Q: What does r²SCAN+D3(BJ)-ATM give for TiBaS3 (space group R-3c) (remark: doubtful: the gap is so narrow that the bands may be inverted)?
A: The me* is 0.27 m_0.

Q: What does GGA-PBEsol give for Cd3As2O8 (space group P-1)?
A: The me* is 0.29 m_0.

Task: estimate the AM05 result for TlLiRbSb (space group R3m).
Answer: me* 0.27 m_0

Q: What does TASK give for NaLi2BiBr6 (space group R3)?
A: The me* is 1.79 m_0.